Simulation summary

With DFT (PBEsol), we obtain for LiZrNO [Pmmn] a mean electronic dielectric constant ε_∞ of 6.631 and a long-wavelength index of refraction (isotropic average) of 2.575.

Calculations on Li₂BrClF₈ [P4̄] with r2SCAN meta-GGA yield a mean electronic dielectric constant ε_∞ of 2.275, a long-wavelength index of refraction (isotropic average) of 1.508 and a signed birefringence (n_ε − n_ω) of -0.287.

Calculations on Al₂Te₅ [I4/m] with r2SCAN meta-GGA yield a mean electronic dielectric constant ε_∞ of 10.29 and a long-wavelength index of refraction (isotropic average) of 3.207.

With r2SCAN+D3(BJ)-ATM, we obtain for Rb₄K₂OTe₂ [I4/mmm] a mean electronic dielectric constant ε_∞ of 3.867 and a long-wavelength index of refraction (isotropic average) of 1.966.